{"formula": "Si(100)-(2×1), with one F on each dimer atom", "case": "etch step (*O)(*Si)(*SiF)SiF + F(g) → (*Si)(*SiF)SiF2 + *O• (F• breaking the Si-O back bond, from the Si side; O inserted in one of its back bonds), 1.18 nm² cell", "xc": "r²SCAN+rVV10", "remark": "not checked against measurements; other bonds change too", "E(product) − E(separated reactants) [eV]": -2.97, "reaction energy relative to the separated reactants, at the most favorable site found [eV]": -3.00}
{"formula": "reaction Rh(cod)(Cp)* + H* → Rh(cod)* + CpH* on Rh(211)", "case": "cod: 1,5-cyclooctadiene", "xc": "optB88-vdW//rev-vdW-DF2", "remark": "this method puts whole depositions too far uphill", "reaction energy at infinite separation of the adsorbed species [eV]": -1.45}